DFT results

| crystal | case | theory | remark | result |
|---|---|---|---|---|
| a-In-Ga-O (cation ratio In:Ga = 1:1) | O atom (bonded to 2 In and 1 Ga; 1.97 Å from the defect) at interstitial H (charge -1; as a hydroxyl; nearest metals In at 2.7 Å, In at 2.7 Å, Ga at 2.9 Å, In at 3.0 Å and In at 3.0 Å) | LAK on r2SCAN geometries | such values missed their lab check; a learned potential made the glass; metals trap two of the electrons, and in HSE06 such forms are almost never as stable as charge +1 | ¹⁷O NMR quadrupolar coupling parameter C_Q -3.59 MHz |
| (2×2)-O_fcc/Ir(111) at θ_O = 0.25 | surface Ir atom (bonded to 9 Ir, and to C of the adsorbate; 1.2 Å below the adsorbate-free surface's top heavy atom) beside the adsorbed product of the step Pt(MeCp)Me3 → C9H15Pt* + H* (Pt(MeCp)Me3 dissociates at a C-H bond of the ring's methyl), coverage 0.98 per nm² | PBEsol ΔSCF on r2SCAN+rVV10 geometries | its lab check passed, but had no case like this; the product may have lower forms | Ir 4f7/2 core-electron binding energy (CEBE) from E_F on a scale anchored to one measured line 60.37 eV; Ir 4f7/2 relative binding energy (substrate line set to zero) -0.43 eV |